formula  space group  case  method  distance from F to Zr (the nearest Zr) [Å]  stretching force constant between F and Zr (the nearest Zr) [eV/Å²]  distance from F to Zr (the 2nd nearest Zr) [Å]  stretching force constant between F and Zr (the 2nd nearest Zr) [eV/Å²]  distance from F to Zr (the 3rd nearest Zr) [Å]  stretching force constant between F and Zr (the 3rd nearest Zr) [eV/Å²]
monoclinic zirconium oxide  P21/c  fluorine-on-oxygen substitution, threefold-coordinated O site, +1 charge state  GGA-PBEsol  2.16  3.7  2.19  2.5  2.29  1.3